short-circuited Cu(111)/Pca2_1-Hf0.5Zr0.5O2(001)/Cu(111) heterostructure, 8 cation planes thick, ordered alloy, fcc Cu strained to fit the film, abrupt single-domain model, polarization counted from cubic fluorite, polarized from bottom to top, with one O moved from the film's outermost layer into the electrode at the top interface, one per 79 Å², neutral cell; RPBE on r2SCAN+rVV10 geometries (remark: the same calculation in r2SCAN+rVV10 missed its lab check); energy to transfer that O atom into the electrode: 4.14 eV
bare C54-TiSi2(001), recoil ejection of Si from the surface, kick 25° from the outward normal at a random open azimuth to the Si atom, which has 4 Si-Ti and 3 Si-Si bonds to the surface and is outermost, 1.57 nm² cell at 0 K; r2SCAN; mean length of its Si-Ti bonds to the surface before the kick: 2.71 Å; mean length of the Si-Si bonds anchoring it to the surface, before the kick: 2.60 Å; pre-recoil Bader charge QB of the Si that receives the kick: -0.56 e; average Bader charge on the bonded Si neighbours prior to recoil: -0.60 e; average Bader charge on the bonded Ti neighbours prior to recoil: 1.18 e
dissociation of adsorbed (CH3)3CNH2 into CH3C(CH2)(CH3)NH2* and H* on Ru(0001) bearing 1.3 1,5-cyclooctadiene per nm², 1.59 nm² cell, cod: 1,5-cyclooctadiene; rev-vdW-DF2 (remark: this method missed its lab check on clean surfaces' barriers); activation energy from the adsorbed reactant: 0.70 eV
third transition state in the aqueous cleavage of the Si-C bond of SiF3-CH2SiH3 (a cluster model of SiC or SiCO) by water (helped by ethylenediamine), 3 further explicit waters, etchant at 1 mol/L, associative path; at this point: Si-C breaks and H transfer; ωB97M-V/SMD//B3LYP-D4; Wiberg bond index of the Si–C bond to the leaving group: 0.16; IAO charge on the central Si atom: 1.95 e; charge of the departing C atom in the intrinsic atomic orbital basis: -1.19 e
non-crystalline InGaZnO4 formed by cooling at 3 kelvin per picosecond, Ga atom (bonded to 4 O; 3.28 Å from the defect) at an O vacancy holding one H (charge -1; as H on metal; the missing O was bonded to 2 In and 1 Zn; nearest metals In at 1.8 Å, In at 1.9 Å, Zn at 2.2 Å, Ga at 3.3 Å and Zn at 3.5 Å); r2SCAN (remark: such values missed their lab check; a learned potential made the glass; it may ionize in a larger cell; metals trap two of the electrons, and in HSE06 such forms are almost never as stable as charge +1); ⁷¹Ga NMR quadrupolar coupling parameter C_Q: -10.9 MHz; asymmetry parameter of the nuclear quadrupole interaction: 0.85
gaseous MoCl5(thf), name: pentachloro(tetrahydrofuran)molybdenum; binary-encounter-Bethe (BEB) theory on G0W0 levels//ωB97X-D3(BJ) (remark: not checked against measurements); maximum total electron-impact ionization cross section: 35.3 Å²; position of the maximum in the electron ionisation cross-section: 71 eV
AlN, titanium-sulfur pair (Ti_Al–S_N), charge +1, spin 1/2, about Cs symmetry, nucleus: Al with 3 N at 1.85 to 1.86 Å and 1 S at 2.21 Å, 3.79 Å from the atom with the most spin, mean of 2 alike; HSE06; aluminum-27 nuclear quadrupole coupling eQV_zz/h: 11.9 MHz; nuclear quadrupole coupling asymmetry η: 0.24; spin density integrated over the atom's Voronoi cell: 0.006 electrons; net s-electron spin within the atom's projector augmented-wave sphere: 0.001 electrons; site-projected net spin of p character (PAW sphere): 0.003 electrons
clean Al(111), ordered monolayer of the thiol C12H23F3S (R-SH → RS* + ½ H2, R = 12,12,12-trifluorododecyl), molecules packed at 3.63 per nm², 1 to a cell; rev-vdW-DF2 (remark: this kind of calculation missed its lab check; such tilts were far too large); inclination of the molecular tails to the surface normal: 48 degrees
heavily Hf-doped GaN (P6₃mc) at a doping level of 6.1×10²⁰ cm⁻³ (1.39% of Ga replaced), periodically repeated neutral dopants, lattice constants fixed at the undoped r2SCAN values, no SOC; LAK on r2SCAN geometries (remark: the same calculation in HSE06 missed its lab check); calculated change in Eg with doping (host-like valence edge to host-like conduction edge): 0.033 eV
amorphous In-Zn oxide (In:Zn = 1:3), O atom (bonded to 2 In and 2 Zn; 3.70 Å from the defect) at an O vacancy (charge 0; the missing O was bonded to 2 In and 1 Zn; nearest metals In at 2.0 Å, In at 2.1 Å, Zn at 2.6 Å, Zn at 2.8 Å and Zn at 3.4 Å); LAK on r2SCAN geometries (remark: such values missed their lab check; a learned potential made the glass; it may ionize in a larger cell); ¹⁷O quadrupole coupling constant (C_Q): 1.44 MHz
amorphous 2:3:1 indium-gallium-zinc oxide, Ga atom (bonded to 5 O; 3.80 Å from the defect) at an O vacancy holding one H (charge +1; as H on metal; the missing O was bonded to 1 In, 1 Ga and 1 Zn; nearest metals In at 1.7 Å, Zn at 2.1 Å, Ga at 2.4 Å, In at 3.2 Å and In at 3.4 Å); LAK on r2SCAN geometries (remark: such values missed their lab check; a learned potential made the glass; includes a lasting rearrangement of the glass; the sign means little, as η is near 1); ⁷¹Ga NMR quadrupolar coupling parameter C_Q: 10.5 MHz
reaction CpH* → (Cp)* + H* on Mo/Si-terminated tetragonal MoSi2(110); r2SCAN+rVV10//rev-vdW-DF2 (remark: the same calculation in rev-vdW-DF2 missed its lab check; the barrier may be too low, as DFT didn't follow the whole path); activation energy from the adsorbed reactant: 1.24 eV; apparent activation energy relative to the gas-phase reactant: -0.68 eV
Na/Cu(111) (single adatom); transition-state theory on PBEsol with r2SCAN+rVV10's prefactor (remark: the same calculation in r2SCAN+rVV10 missed its lab check on barriers; a barrier under about 0.01 eV isn't resolved; only a scale, as the barrier is under 3 kT); k_hop per path along the easiest direction (T = 25 °C): 7e+11 s⁻¹; k_hop per path along the easiest direction (T = 100 °C): 7.3e+11 s⁻¹; k_hop per path along the easiest direction (T = 250 °C): 7.7e+11 s⁻¹; k_hop per path along the easiest direction (T = 400 °C): 8e+11 s⁻¹
α-Al2O3, hafnium-calcium pair (Hf_Al–Ca_Al), charge 0, atom: Hf with 6 O at 2.01 to 2.06 Å, part of the defect; r2SCAN; ground-state q_Bader(Hf): 2.60 e
beta-Ga2O3 (space group C2/m, no. 12), vacancy-calcium pair (V_O–Ca_Ga), mean bond lengths 1.84 Å to the 4 O neighbours of the Ga site and 1.91 Å to the 3 Ga neighbours of the O site, net magnetization 1 μB at charge +2 and 0 μB at charge +1, metastable configuration of charge +1; HISS (remark: such values missed their lab check); emission bandwidth at 0 K for electron capture by a center of charge +2: 0.60 eV
hydroxylated α-cristobalite SiO2(101) (single silanols, 4.9 OH/nm²), band of the O-H stretch of weakly hydrogen-bonded OH bonded to Si (the higher in wavenumber of 2 such; one mode per cell) at the reacting site before the step O-SiMe3* + Sn(NMe2)4 → O-Sn(NMe2)3* + SiMe3(NMe2) (earlier: SiMe3(NMe2) binds at O-H and loses NMe2 as HNMe2), cell covering 1.6 square nanometres; rev-vdW-DF2 (remark: such values missed their lab check in r2SCAN+rVV10); harmonic vibrational frequency: 3619 cm⁻¹
diamond cubic Si (space group Fd-3m), As on Si's site next to interstitial Si, net spin 0 μB at charge +3 and 1 μB at charge +2; HISS (remark: one charge is never the lowest (negative U); the pair isn't bound at some charges); total mass-weighted distortion ΔQ (+3/+2): 2.82 amu^½ Å; maximum displacement of any atom between the q = +3 and q = +2 geometries: 0.48 Å
amorphous 10:1:1 indium-gallium-zinc oxide, In atom (with a share of the trapped electrons; neighbours O at 2.08, 2.11, 2.14 and 2.30 Å; nearest metal In at 2.86 Å; 1.54 Å from the defect) at an O vacancy (charge 0; the missing O was bonded to 4 In; nearest metals In at 1.5 Å, In at 1.9 Å, In at 2.4 Å, In at 2.6 Å and In at 3.7 Å); r2SCAN ΔSCF (remark: not checked against measurements; a learned potential made the glass; includes a lasting rearrangement of the glass); In 3d XPS binding energy shift vs. the mean over In atoms in the defect-free film: -0.27 eV
HfH(NH2)Cl* → HfH(NH2)* + Cl* on Hf/N-terminated HfN(100); harmonic transition-state theory on RPBE//rev-vdW-DF2; decadic logarithm of the forward rate coefficient in s⁻¹ at 200 °C: 5.0; decadic logarithm of the forward rate coefficient in s⁻¹ at 300 °C: 6.4; decadic logarithm of the forward rate coefficient in s⁻¹ at 400 °C: 7.3; log10 of the reverse rate coefficient in s⁻¹ per surface site at 300 °C, for unit coverages of the reacting species: 7.8
aqueous conversion of [Mn(SO4)(OH)(H2O)4]⁻ (distorted octahedral, sextet, ligand bound by 1 sulfuryl O) to [Mn(SO4)(OH)(H2O)3]⁻ (trigonal bipyramidal, sextet, ligand bound by 1 sulfuryl O), balanced by liquid water; ligand, in any protonation state: sulfate; LC-ωPBE-D3(BJ)/SMD//B3LYP-D4 with no outer waters (remark: not checked against measurements); standard Gibbs free energy change at 25 °C: -12.1 kJ/mol
decomposition of surface-bound SiF2(CH3)2 to surface-bound SiF(CH3)2 and fluorine adatom on Pt(111); harmonic transition-state theory on RPBE//rev-vdW-DF2 (remark: the reactant is unbound in this method, so this means little); decadic logarithm of the forward rate coefficient in s⁻¹ at 200 °C: -4.9; decadic logarithm of the forward rate coefficient in s⁻¹ at 300 °C: -1.9; decadic logarithm of the forward rate coefficient in s⁻¹ at 400 °C: 0.2
TiN(001)/m-ZrO2(010)/TiN(001) stack, added Al atom (bonded to 5 O at 1.82 to 2.10 Å and 1 N at 2.32 Å; 2.4 Å into the monoclinic ZrO2(010) from the electrode's outer plane) at Al on Zr's site (2.4 Å into the monoclinic ZrO2(010) from the electrode's outer plane) in a stack; PBEsol ΔSCF on r2SCAN geometries (remark: atoms' shifts narrowly missed their lab check; one small model of the interface; the stack has a lower, rebuilt form; includes a wider rearrangement of the stack; the stack's own moments are left out; the oxide's binding energies are probably too high); Fermi-level-referenced Al 2p binding energy (calibrated with one measured line): 74.85 eV
CH3OH* → CH2OH* + H* over Mo(110) carrying 1.1 PhMe/nm², 1.75 nm² of surface per periodic cell; harmonic transition-state theory on RPBE//rev-vdW-DF2; decadic logarithm of the forward rate coefficient in s⁻¹ at 200 °C: 3.4; decadic logarithm of the forward rate coefficient in s⁻¹ at 300 °C: 4.8; decadic logarithm of the forward rate coefficient in s⁻¹ at 400 °C: 5.9; log10 of the reverse rate coefficient in s⁻¹ per surface site at 300 °C, for unit coverages of the reacting species: 3.9
amorphous Ga-Zn-O with Ga:Zn = 5:1, O atom (bonded to 3 Ga; 2.83 Å from the defect) (the higher in coupling of 2 such) at an O vacancy holding one H (charge -1; as H on metal; the missing O was bonded to 2 Ga and 1 Zn; nearest metals Ga at 1.6 Å, Ga at 1.6 Å, Zn at 2.3 Å, Ga at 2.9 Å and Ga at 3.1 Å); LAK on r2SCAN geometries (remark: such values missed their lab check; a learned potential made the glass; metals trap two of the electrons); ¹⁷O quadrupole coupling constant (C_Q): 5.58 MHz